Computed values

PET-MAD-S 1.6 (machine-learned potential) predicts that PbSn2Te4Zn (space group #12) has a shear modulus (Hill average) of 12.29 GPa, a Young's modulus (Hill average) of 33.43 GPa, a Poisson's ratio (Hill average) of 0.360, a longitudinal speed of sound in a polycrystal of 2.853 km/s, a transverse speed of sound in a polycrystal of 1.334 km/s and an elastic Debye temperature of 142.8 K.
PET-MAD-S 1.6 (machine-learned potential) predicts that Al2BGaN4 (space group #82) has a shear modulus (Hill average) of 152.8 GPa, a Young's modulus (Hill average) of 373.8 GPa, an elastic constant C11 of 361.8 GPa, an elastic constant C12 of 154.5 GPa, an elastic constant C13 of 163.7 GPa and an elastic constant C33 of 339.6 GPa.
MACE-MPA-0 (machine-learned potential) predicts that PTiV (space group #189) has a shear modulus (Hill average) of 116.8 GPa, a Young's modulus (Hill average) of 295.9 GPa, an elastic constant C11 of 368.5 GPa, an elastic constant C12 of 144.6 GPa, an elastic constant C13 of 138.7 GPa and an elastic constant C33 of 323.4 GPa.
rVV10 gives CaGe2AsP (space group P2/m) a shear modulus (Hill average) of 32.87 GPa, a Young's modulus (Hill average) of 79.56 GPa, a highest zone-centre vibration of the computed cell of 274.7 cm⁻¹, an energy of mixing from CaGe2P2 and CaGe2As2 in the R-3m structure of 4.916 meV/atom and a Poisson's ratio (Hill average) of 0.210.
PBEsol predicts that GaNbPt (space group #216) has a shear modulus (Hill average) of 71.77 GPa, a Young's modulus (Hill average) of 190.4 GPa, an elastic constant C11 of 249.3 GPa, an elastic constant C12 of 149.7 GPa and an elastic constant C44 of 91.67 GPa.
PBEsol gives Cl6Cs2Pb (space group #164) a shear modulus (Hill average) of 4.65 GPa, a Young's modulus (Hill average) of 12.23 GPa, an elastic constant C11 of 27.13 GPa, an elastic constant C12 of 9.36 GPa and an elastic constant C13 of 4.27 GPa.
SevenNet-l3i5 (machine-learned potential) predicts that AsCa4F2P (space group #25) has a shear modulus (Hill average) of 28.14 GPa, a Young's modulus (Hill average) of 71.01 GPa, a highest zone-centre vibration of the computed cell of 292.4 cm⁻¹, an energy of mixing from Ca2PF and Ca2AsF in the Pmmn structure of 0.839 meV/atom, a Poisson's ratio (Hill average) of 0.262 and a longitudinal speed of sound in a polycrystal of 5.581 km/s.
PET-MAD-S 1.6 (machine-learned potential) predicts that As5Ga4In2P (space group #25) has a shear modulus (Hill average) of 35.95 GPa, a Young's modulus (Hill average) of 90.27 GPa, a Poisson's ratio (Hill average) of 0.255, a Vickers hardness (empirical estimate) of 5.429 GPa, a longitudinal speed of sound in a polycrystal of 4.571 km/s and a transverse speed of sound in a polycrystal of 2.620 km/s.
BLYP gives PbMgC2O6 (space group R-3) a shear modulus (Hill average) of 33.11 GPa, a Young's modulus (Hill average) of 86.94 GPa, an elastic constant C11 of 167.2 GPa, an elastic constant C12 of 62.70 GPa and an elastic constant C13 of 51.84 GPa.
PBEsol predicts that BePbSSe (space group #160) has a shear modulus (Hill average) of 13.18 GPa, a Young's modulus (Hill average) of 33.51 GPa, an elastic constant C11 of 111.1 GPa, an elastic constant C12 of 38.77 GPa and an elastic constant C13 of 5.63 GPa.
PET-OMat-S (machine-learned potential) predicts that Si3Ti2 (space group #194) has a shear modulus (Hill average) of 56.73 GPa, a Young's modulus (Hill average) of 145.1 GPa, an elastic constant C11 of 136.2 GPa, an elastic constant C12 of 67.54 GPa, an elastic constant C13 of 107.5 GPa and an elastic constant C33 of 216.4 GPa.
Stillinger-Weber (force field) predicts that Hg3SSeTe (space group #9) has a shear modulus (Hill average) of 18.08 GPa, a Young's modulus (Hill average) of 48.64 GPa, a highest zone-centre vibration of the computed cell of 333.1 cm⁻¹, an energy of mixing from Hg3SSe2 and Hg3STe2 in the Cc structure of 3.150 meV/atom, a Poisson's ratio (Hill average) of 0.345 and a longitudinal speed of sound in a polycrystal of 3.076 km/s.
MACE-MPA-0 (machine-learned potential) predicts that Ba2N2Te (space group #12) has a shear modulus (Hill average) of 11.72 GPa, a Young's modulus (Hill average) of 31.08 GPa, a Poisson's ratio (Hill average) of 0.326, a longitudinal speed of sound in a polycrystal of 3.057 km/s, a transverse speed of sound in a polycrystal of 1.554 km/s and an elastic Debye temperature of 167.9 K.
PET-MAD-S 1.6 (machine-learned potential) predicts that Al2Ga2N3P (space group #35) has a shear modulus (Hill average) of 94.77 GPa, a Young's modulus (Hill average) of 237.3 GPa, a Poisson's ratio (Hill average) of 0.252, a Vickers hardness (empirical estimate) of 14.31 GPa, a longitudinal speed of sound in a polycrystal of 8.180 km/s and a transverse speed of sound in a polycrystal of 4.709 km/s.
PBEsol gives CsF6Fe (space group #166) a shear modulus (Hill average) of 5.24 GPa, a Young's modulus (Hill average) of 13.88 GPa, an elastic constant C11 of 22.85 GPa, an elastic constant C12 of 9.63 GPa, an elastic constant C13 of 5.87 GPa and an elastic constant C33 of 30.35 GPa.
Stillinger-Weber (force field) predicts that ordered ZnS0.8Se0.2 (space group #160) has a shear modulus (Hill average) of 27.08 GPa, a Young's modulus (Hill average) of 73.25 GPa, an elastic constant C11 of 118.3 GPa, an elastic constant C12 of 63.19 GPa, an elastic constant C13 of 63.30 GPa and an elastic constant C33 of 129.8 GPa.
SevenNet-0 (machine-learned potential) predicts that Ba2TiTaO6 (space group Fm-3m) has a shear modulus (Hill average) of 79.65 GPa, a Young's modulus (Hill average) of 203.8 GPa, an elastic constant C11 of 251.1 GPa, an elastic constant C12 of 105.2 GPa, an elastic constant C44 of 84.47 GPa and a Poisson's ratio (Hill average) of 0.279.
PBEsol predicts that Al2As7Ga3In2 (space group #160) has a shear modulus (Hill average) of 35.16 GPa, a Young's modulus (Hill average) of 89.33 GPa, an elastic constant C11 of 117.3 GPa, an elastic constant C12 of 41.10 GPa, an elastic constant C13 of 34.25 GPa and an elastic constant C33 of 129.4 GPa.
PET-OMAD-S (machine-learned potential) gives CaPt2ScTi (space group #119) a shear modulus (Hill average) of 25.72 GPa, a Young's modulus (Hill average) of 71.18 GPa, an elastic constant C11 of 125.2 GPa, an elastic constant C12 of 87.09 GPa, an elastic constant C13 of 87.79 GPa and an elastic constant C33 of 144.1 GPa.
MACE-MPA-0 (machine-learned potential) predicts that Hf2Ir3RuY2 (space group #107) has a shear modulus (Hill average) of 49.92 GPa, a Young's modulus (Hill average) of 135.4 GPa, a highest zone-centre vibration of the computed cell of 183.1 cm⁻¹, an energy of mixing from YHfIr2 and YHfRu2 in the P4/mmm structure of -17.34 meV/atom, a Poisson's ratio (Hill average) of 0.357 and a longitudinal speed of sound in a polycrystal of 4.091 km/s.
PBEsol gives AlB4N3P2 (space group #160) a shear modulus (Hill average) of 145.3 GPa, a Young's modulus (Hill average) of 356.5 GPa, an elastic constant C11 of 390.4 GPa, an elastic constant C12 of 153.4 GPa, an elastic constant C13 of 78.09 GPa and an elastic constant C33 of 563.5 GPa.
PET-OMat-S+D3(BJ) (machine-learned potential) gives BeCl4Cu2 (space group #121) a shear modulus (Hill average) of 12.11 GPa, a Young's modulus (Hill average) of 32.55 GPa, an elastic constant C11 of 43.82 GPa, an elastic constant C12 of 23.22 GPa, an elastic constant C13 of 34.02 GPa and an elastic constant C33 of 53.29 GPa.
SevenNet-0 (machine-learned potential) predicts that Ir3Zn (space group #47) has a shear modulus (Hill average) of 43.14 GPa, a Young's modulus (Hill average) of 121.8 GPa, a Poisson's ratio (Hill average) of 0.412, a longitudinal speed of sound in a polycrystal of 3.961 km/s, a transverse speed of sound in a polycrystal of 1.530 km/s and an elastic Debye temperature of 212.0 K.
PET-OMat-S (machine-learned potential) predicts that AgScSeTe (space group #166) has a shear modulus (Hill average) of 14.06 GPa, a Young's modulus (Hill average) of 38.89 GPa, an elastic constant C11 of 66.72 GPa, an elastic constant C12 of 52.37 GPa, an elastic constant C13 of 43.47 GPa and an elastic constant C33 of 86.21 GPa.
SevenNet-l3i5 (machine-learned potential) gives Al4RuTi (space group #38) a shear modulus (Hill average) of 39.37 GPa, a Young's modulus (Hill average) of 106.1 GPa, a Poisson's ratio (Hill average) of 0.347, a longitudinal speed of sound in a polycrystal of 5.975 km/s, a transverse speed of sound in a polycrystal of 2.892 km/s and an elastic Debye temperature of 391.5 K.
PBEsol gives Ca2OPo (space group P4/nmm) a shear modulus (Hill average) of 24.56 GPa, a Young's modulus (Hill average) of 63.71 GPa, an elastic constant C11 of 88.33 GPa, an elastic constant C12 of 70.17 GPa and an elastic constant C13 of 17.36 GPa.
PET-OMat-S (machine-learned potential) predicts that Al4CuRh5 (space group #123) has a shear modulus (Hill average) of 95.86 GPa, a Young's modulus (Hill average) of 245.8 GPa, an elastic constant C11 of 296.8 GPa, an elastic constant C12 of 136.6 GPa, an elastic constant C13 of 132.7 GPa and an elastic constant C33 of 292.3 GPa.
MACE-MPA-0 (machine-learned potential) predicts that Be2PN3 (space group Cmc21) has a shear modulus (Hill average) of 162.9 GPa, a Young's modulus (Hill average) of 388.1 GPa, a Poisson's ratio (Hill average) of 0.191, a longitudinal speed of sound in a polycrystal of 11.58 km/s, a transverse speed of sound in a polycrystal of 7.155 km/s and an elastic Debye temperature of 1179 K.
PET-OMAD-S (machine-learned potential) predicts that ordered GaP0.8Sb0.2 (space group #119) has a shear modulus (Hill average) of 38.67 GPa, a Young's modulus (Hill average) of 98.22 GPa, an elastic constant C11 of 127.1 GPa, an elastic constant C12 of 33.34 GPa, an elastic constant C13 of 52.87 GPa and an elastic constant C33 of 108.0 GPa.
PBEsol gives ordered In0.75Ga0.25P0.75Sb0.25 (space group #160) a shear modulus (Hill average) of 31.33 GPa, a Young's modulus (Hill average) of 80.44 GPa, an elastic constant C11 of 110.5 GPa, an elastic constant C12 of 42.48 GPa, an elastic constant C13 of 33.50 GPa and an elastic constant C33 of 118.1 GPa.
MACE-MPA-0 (machine-learned potential) gives LaO2Y (space group #166) a shear modulus (Hill average) of 45.16 GPa, a Young's modulus (Hill average) of 118.0 GPa, an elastic constant C11 of 151.7 GPa, an elastic constant C12 of 60.72 GPa, an elastic constant C13 of 72.00 GPa and an elastic constant C33 of 223.1 GPa.
SevenNet-l3i5 (machine-learned potential) gives ordered TiSi0.5Ge0.5 (space group #65) (remark: doubtful: it relaxed to a cell whose proportions differ from the given one's by over 8%) a shear modulus (Hill average) of 14.67 GPa, a Young's modulus (Hill average) of 41.80 GPa, a Poisson's ratio (Hill average) of 0.425, a longitudinal speed of sound in a polycrystal of 4.575 km/s, a transverse speed of sound in a polycrystal of 1.652 km/s and an elastic Debye temperature of 225.7 K.